| compound | symmetry | method | V/N [Å^3/atom] |
|---|---|---|---|
| K2ZnGeTe4 | #121 | r2SCAN+rVV10 | 31.4 |
| ZrGeSe3S | Cmc21 | r2SCAN+rVV10 | 24.0 |
| CaAuInGa | #38 | r2SCAN meta-GGA | 21.6 |
| MgNi2Ga | P4/mmm | r2SCAN meta-GGA | 12.8 |
| PaCo2SiC | #63 | r2SCAN meta-GGA | 13.1 |
| Y2Ni3Cu | #194 | r2SCAN meta-GGA | 15.5 |
| SrCaAg2Sb2 | P-3m1 | r2SCAN+rVV10 | 26.6 |
| PaOICl | #160 | r2SCAN+rVV10 | 24.2 |
| KCaCeBr6 | #163 | r2SCAN+U | 38.3 |
| LaZn3Ti4O12 | #204 | r2SCAN+U | 10.6 |
| Cs2Ga3(As3O10)(AsO4)2 | #15 | r2SCAN meta-GGA | 15.4 |
| Cr3MnNi12 | P4/mmm | r2SCAN meta-GGA | 11.0 |